Computed values

hybrid DFT (HSE06) gives the Y_La defect in hexagonal lanthana (P-3m1) (charge +1, spin 1/2, about C1 symmetry, nucleus: O with 5 La at 2.77 to 2.85 Å, 1 Y at 2.92 Å and 6 O at 2.96 to 3.14 Å, with the most spin) an isotropic hyperfine parameter a for ¹⁷O of -36.9 MHz, an electron–nuclear dipolar coupling constant T for ¹⁷O (A∥ = A_iso + 2T) of -121 MHz, a ¹⁷O quadrupole coupling constant of -15.7 MHz, a quadrupole asymmetry parameter of 0.03, an atomic spin population (Voronoi partitioning) of 0.856 electrons and a s contribution to the site's PAW-sphere spin magnetisation of 0.011 electrons. DD-PBE0 on HSE06 geometries predicts that the Pt_Hf defect in HZO (Pc) (polar orthorhombic phase, Hf and Zr in alternate (001) planes, charge -1, spin 1/2, about C1 symmetry, nucleus: O with 1 Pt at 2.07 Å, 1 Hf at 2.17 Å and 2 Zr at 2.18 to 2.27 Å, 2.07 Å from the atom with the most spin) has an isotropic hyperfine parameter a for ¹⁷O of -11.6 MHz, an electron–nuclear dipolar coupling constant T for ¹⁷O (A∥ = A_iso + 2T) of -3.16 MHz, a ¹⁷O quadrupole coupling constant of -4.08 MHz and an atomic spin population (Voronoi partitioning) of 0.014 electrons. DD-PBE0 on HSE06 geometries predicts that C_O–Ti_Hf in monoclinic hafnia (charge -1, spin 1/2, on the O site with 4 Hf at a mean 2.20 Å, about C1 symmetry, nucleus: O with 1 Ti at 2.02 Å and 2 Hf at 2.04 to 2.10 Å, 2.73 Å from the atom with the most spin) (remark: this charge is never the stable one) has an isotropic hyperfine parameter a for ¹⁷O of -6.62 MHz, an electron–nuclear dipolar coupling constant T for ¹⁷O (A∥ = A_iso + 2T) of -2.39 MHz, a ¹⁷O quadrupole coupling constant of -1.39 MHz and an atomic spin population (Voronoi partitioning) of 0.014 electrons. r2SCAN on HSE06 geometries gives the Sc_Sn defect in tetragonal rutile tin dioxide (charge 0, spin 1/2, about Cs symmetry, nucleus: O with 2 Sn at 2.16 to 2.18 Å and 1 Sc at 2.26 Å, with the most spin) (remark: in a test radical the isotropic part was over 25% off the all-electron value) an isotropic hyperfine parameter a for ¹⁷O of -76.2 MHz and an electron–nuclear dipolar coupling constant T for ¹⁷O (A∥ = A_iso + 2T) of -96.1 MHz. PBEsol on HSE06 geometries predicts that the Ru_i defect in sapphire (aluminum oxide) (charge -1, spin 1/2, about C1 symmetry, nucleus: O with 3 Al at 1.83 to 1.93 Å and 1 Ru at 2.25 Å, 2.25 Å from the atom with the most spin) (remark: this charge is never the stable one) has an isotropic hyperfine parameter a for ¹⁷O of -58.2 MHz, an electron–nuclear dipolar coupling constant T for ¹⁷O (A∥ = A_iso + 2T) of -14.6 MHz, a ¹⁷O quadrupole coupling constant of 1.89 MHz and an atomic spin population (Voronoi partitioning) of 0.088 electrons. hybrid DFT (HSE06) predicts that the W_In defect in monoclinic IGZO (P2/m) (Ga and Zn ordered in rows, charge +2, spin 1/2, on the In site with 6 O at a mean 2.19 Å, about Ci symmetry, nucleus: O with 1 Ga at 1.97 Å and 3 In at 2.17 to 2.27 Å, 3.95 Å from the atom with the most spin, mean of 2 alike) (remark: sensitive to the k-mesh) has an isotropic hyperfine parameter a for ¹⁷O of -6.42 MHz, an electron–nuclear dipolar coupling constant T for ¹⁷O (A∥ = A_iso + 2T) of -1.11 MHz, a ¹⁷O quadrupole coupling constant of -1.65 MHz, a quadrupole asymmetry parameter of 0.41, an atomic spin population (Voronoi partitioning) of 0.006 electrons and a s contribution to the site's PAW-sphere spin magnetisation of 0.001 electrons. DD-PBE0 on HSE06 geometries gives Mg on Si's site next to interstitial Cu in alpha-quartz SiO2 (P3221) (charge +2, spin 3/2, about C1 symmetry, nucleus: O with 1 Si at 1.68 Å and 1 Mg at 1.93 Å, 3.18 Å from the atom with the most spin) an isotropic hyperfine parameter a for ¹⁷O of -18.8 MHz, an electron–nuclear dipolar coupling constant T for ¹⁷O (A∥ = A_iso + 2T) of -45.3 MHz, a ¹⁷O quadrupole coupling constant of -15.6 MHz and an atomic spin population (Voronoi partitioning) of 0.914 electrons. DD-PBE0 on HSE06 geometries gives O_C–Si_C in 4H-silicon carbide (4H polytype, charge +1, spin 1/2, on the hexagonal site of C and the quasi-cubic site of C, about Cs symmetry, nucleus: O with 3 Si at 1.78 to 1.81 Å, part of the defect, 2.7 Å from the atom with the most spin) (remark: this charge is never the stable one) an isotropic hyperfine parameter a for ¹⁷O of -140 MHz, an electron–nuclear dipolar coupling constant T for ¹⁷O (A∥ = A_iso + 2T) of -8.39 MHz, a ¹⁷O quadrupole coupling constant of 6.41 MHz and an atomic spin population (Voronoi partitioning) of 0.101 electrons. PBEsol on HSE06 geometries predicts that B_Mg–V_Mg in rock-salt magnesium oxide (charge 0, spin 1/2, about Cs symmetry, nucleus: O with 6 Mg at 2.08 to 2.14 Å, 2.95 Å from the atom with the most spin, mean of 2 alike) (remark: HSE06, which gave the structure, may spread the hole too far) has an isotropic hyperfine parameter a for ¹⁷O of -2.04 MHz, an electron–nuclear dipolar coupling constant T for ¹⁷O (A∥ = A_iso + 2T) of -6.96 MHz, a ¹⁷O quadrupole coupling constant of -0.79 MHz and an atomic spin population (Voronoi partitioning) of 0.043 electrons. r2SCAN on HSE06 geometries predicts that the W_Zr defect in baddeleyite (zirconium dioxide) (charge +1, spin 1/2, about C1 symmetry, nucleus: O with 1 W at 2.02 Å and 2 Zr at 2.10 Å, 2.02 Å from the atom with the most spin) (remark: in a test radical the isotropic part was over 25% off the all-electron value) has an isotropic hyperfine parameter a for ¹⁷O of -1.21 MHz and an electron–nuclear dipolar coupling constant T for ¹⁷O (A∥ = A_iso + 2T) of -3.07 MHz. hybrid DFT (HSE06) gives Fe_Ga–Li_Ga in monoclinic gallium(III) oxide (charge -1, spin 2, on the Ga site with 4 O at a mean 1.84 Å and the Ga site with 6 O at a mean 2.00 Å, about C1 symmetry, nucleus: O with 3 Ga at 1.86 to 2.07 Å and 1 Fe at 2.12 Å, 2.12 Å from the atom with the most spin) an isotropic hyperfine parameter a for ¹⁷O of -9.83 MHz, an electron–nuclear dipolar coupling constant T for ¹⁷O (A∥ = A_iso + 2T) of -2.62 MHz, a ¹⁷O quadrupole coupling constant of -2.31 MHz, a quadrupole asymmetry parameter of 0.16, an atomic spin population (Voronoi partitioning) of 0.049 electrons and a s contribution to the site's PAW-sphere spin magnetisation of 0.005 electrons. DD-PBE0 on HSE06 geometries predicts that P_Si–H_i in zircon-type hafnium silicate (charge -1, spin 1/2, about C1 symmetry, nucleus: O with 1 P at 1.73 Å and 2 Hf at 2.09 to 2.12 Å, 1.73 Å from the atom with the most spin) (remark: this charge is never the stable one) has an isotropic hyperfine parameter a for ¹⁷O of -75.2 MHz, an electron–nuclear dipolar coupling constant T for ¹⁷O (A∥ = A_iso + 2T) of -13.3 MHz and an atomic spin population (Voronoi partitioning) of 0.091 electrons. hybrid DFT (HSE06) gives F_O–H_i in zircon (ZrSiO4) (charge -1, spin 1/2, about C1 symmetry, nucleus: O with 1 Si at 1.61 Å and 2 Zr at 2.20 to 2.23 Å, 2.23 Å from the atom with the most spin) an isotropic hyperfine parameter a for ¹⁷O of 3.82 MHz, an electron–nuclear dipolar coupling constant T for ¹⁷O (A∥ = A_iso + 2T) of -1.80 MHz, an atomic spin population (Voronoi partitioning) of 0.036 electrons, a s contribution to the site's PAW-sphere spin magnetisation of -0.001 electrons and a PAW-sphere p spin population of the atom of 0.002 electrons. hybrid DFT (HSE06) gives Hg on Ge's site in rutile GeO2 (P42/mnm) (charge +1, spin 1/2, about D2h symmetry, nucleus: O with 2 Ge at 1.83 Å and 1 Hg at 2.08 Å, 2.08 Å from the atom with the most spin, mean of 2 alike) an isotropic hyperfine parameter a for ¹⁷O of -89.1 MHz, an electron–nuclear dipolar coupling constant T for ¹⁷O (A∥ = A_iso + 2T) of -39.8 MHz, a ¹⁷O quadrupole coupling constant of 9.38 MHz, a quadrupole asymmetry parameter of 0.33, an atomic spin population (Voronoi partitioning) of 0.229 electrons and a s contribution to the site's PAW-sphere spin magnetisation of 0.012 electrons. hybrid DFT (HSE06) predicts that N_O–Ti_In in bixbyite indium(III) oxide (charge +3, spin 1/2, on the In site with 6 O at a mean 2.19 Å, about C1 symmetry, nucleus: O with 4 In at 2.11 to 2.27 Å, 3.41 Å from the atom with the most spin) has an isotropic hyperfine parameter a for ¹⁷O of -2.74 MHz, an electron–nuclear dipolar coupling constant T for ¹⁷O (A∥ = A_iso + 2T) of -2.35 MHz, a ¹⁷O quadrupole coupling constant of 1.96 MHz, a quadrupole asymmetry parameter of 0.56, an atomic spin population (Voronoi partitioning) of 0.013 electrons and a PAW-sphere p spin population of the atom of 0.011 electrons. hybrid DFT (HSE06) gives Ag on Ti's site in rutile TiO2 (P42/mnm) (charge -2, spin 1/2, about C2h symmetry, nucleus: O with 2 Ti at 1.85 Å and 1 Ag at 2.12 Å, 2.12 Å from the atom with the most spin, mean of 2 alike) an isotropic hyperfine parameter a for ¹⁷O of -42.1 MHz, an electron–nuclear dipolar coupling constant T for ¹⁷O (A∥ = A_iso + 2T) of -7.29 MHz, a ¹⁷O quadrupole coupling constant of -2.62 MHz, a quadrupole asymmetry parameter of 0.39, an atomic spin population (Voronoi partitioning) of 0.045 electrons and a s contribution to the site's PAW-sphere spin magnetisation of 0.005 electrons. DD-PBE0 on HSE06 geometries predicts that Cu_Zn–Na_Zn in zincite (zinc oxide) (charge 0, spin 1, about Cs symmetry, nucleus: O with 1 Cu at 1.93 Å and 3 Zn at 1.99 to 2.02 Å, 1.93 Å from the atom with the most spin) has an isotropic hyperfine parameter a for ¹⁷O of -4.60 MHz, an electron–nuclear dipolar coupling constant T for ¹⁷O (A∥ = A_iso + 2T) of 4.09 MHz, a ¹⁷O quadrupole coupling constant of 1.03 MHz and an atomic spin population (Voronoi partitioning) of 0.092 electrons. DD-PBE0 on HSE06 geometries predicts that Al_Ti–F_O in tetragonal STO (I4/mcm) (charge +1, spin 1/2, on the O site with 4 Sr and 2 Ti at a mean 2.49 Å, about C1 symmetry, nucleus: O with 1 Al at 1.87 Å, 1 Ti at 2.18 Å and 3 Sr at 2.72 to 2.82 Å, with the most spin, mean of 2 alike) (remark: some of the distortion may be the host's own) has an isotropic hyperfine parameter a for ¹⁷O of -36.2 MHz, an electron–nuclear dipolar coupling constant T for ¹⁷O (A∥ = A_iso + 2T) of -69.8 MHz, a ¹⁷O quadrupole coupling constant of -7.55 MHz and an atomic spin population (Voronoi partitioning) of 0.445 electrons.